[HSE06] cubic In2O3, N_i, charge +1, spin 1, about C1 symmetry, nucleus: In with 6 O at 2.07 to 2.25 Å, 2.94 Å from the atom with the most spin: quadrupole coupling eQVzz/h of ¹¹⁵In = 254 MHz, field-gradient asymmetry η = 0.37, net spin on the atom (in its Voronoi cell) = 0.011 electrons, net s spin on the atom (in its PAW sphere) = 0.002 electrons, net p spin on the atom (in its PAW sphere) = 0.006 electrons, net d spin on the atom (in its PAW sphere) = 0.007 electrons
[PBEsol on HSE06 geometries] monoclinic GaInO4Zn (P2/m), Va_O-N_O pair, Ga and Zn ordered in rows, charge 0, spin 1/2, on the O site with 2 Ga and 2 Zn at a mean 1.99 Å and the O site with 2 Ga and 2 Zn at a mean 2.03 Å, about C1 symmetry, nucleus: In with 6 O at 2.14 to 2.22 Å, 3.6 Å from the atom with the most spin (remark: this charge is never the stable one; the sign means little, as η is near 1): quadrupole coupling eQVzz/h of ¹¹⁵In = 146 MHz